Calculated properties

When an O atom (bonded to 1 In, 1 Ga and 1 Zn; 2.89 Å from the defect) at an O vacancy holding two H (charge 0; as two H on metals; the missing O was bonded to 1 In, 1 Ga and 2 Zn; nearest metals Ga at 1.8 Å, Zn at 2.0 Å, In at 2.2 Å, Zn at 2.3 Å and In at 3.6 Å) in a-InGaZnO₄ cooled at a rate of 270 × 10¹² K/s is calculated with HSE06 on r2SCAN geometries (remark: such values missed their lab check; a learned potential made the glass), the NQCC C_Q for ¹⁷O is 5.68 MHz.